Formula, Symmetry, Case, Theory, Remark, Result
orthorhombic Nb3TaAsP3, Pmm2, -, r²SCAN+SOC, -, density of electronic states g(E) within roughly 0.4 eV on either side of the Fermi level 0.216 states/eV per atom
Mg3ZnN, R-3m, "neutral N-on-Zn antisite, 40-atom cell", DFT (PBE), doubtful, density of electronic states g(E) within roughly 0.4 eV on either side of the Fermi level 0.308 states/eV per atom
HfZrTiMoSi8, P2, -, AM05, -, density of electronic states g(E) within roughly 0.4 eV on either side of the Fermi level 0.312 states/eV per atom; mixing energy relative to Zr2TiMoSi8 and Hf2TiMoSi8 in the P2 structure 0.736 meV/atom
orthorhombic Cu2SeTe, Pmm2, -, r²SCAN+D3(BJ), -, density of electronic states g(E) within roughly 0.4 eV on either side of the Fermi level 0.458 states/eV per atom
InGaNAs, P3m1, "neutral N vacancy, 36-atom cell", DFT (PBEsol), -, density of electronic states g(E) within roughly 0.4 eV on either side of the Fermi level 0.155 states/eV per atom
CoNiSi4, P4/mmm, "neutral Co vacancy, 24-atom cell", DFT (PBE), -, density of electronic states g(E) within roughly 0.4 eV on either side of the Fermi level 0.231 states/eV per atom
monoclinic Sn2Cu3Ag3, Pm, -, PBE+rVV10L, -, density of electronic states g(E) within roughly 0.4 eV on either side of the Fermi level 0.241 states/eV per atom
trigonal Al3CuPt, P3m1, "Fe substitutional on Pt (Fe_Pt), +2% biaxial strain in the (0001) plane, 1/9 doping", DFT (PBEsol), -, density of electronic states g(E) within roughly 0.4 eV on either side of the Fermi level 0.228 states/eV per atom
AlTi2C MAX phase, P6_3/mmc, "neutral Ti vacancy (V_Ti), 32-atom supercell", DFT (PBEsol), -, density of electronic states g(E) within roughly 0.4 eV on either side of the Fermi level 0.540 states/eV per atom
rhombohedral CuAlTe2 (copper aluminium ditelluride), R-3m, -, MS2, -, density of electronic states g(E) within roughly 0.4 eV on either side of the Fermi level 0.373 states/eV per atom
Ta2VC3, I4/mmm, -, TPSS, -, density of electronic states g(E) within roughly 0.4 eV on either side of the Fermi level 0.426 states/eV per atom
tetragonal Al5PtW2, P4/mmm, -, r²SCAN+rVV10, "doubtful: the average over energy may be far from the value at the Fermi level itself, and can even change the other way", density of electronic states g(E) within roughly 0.4 eV on either side of the Fermi level 0.419 states/eV per atom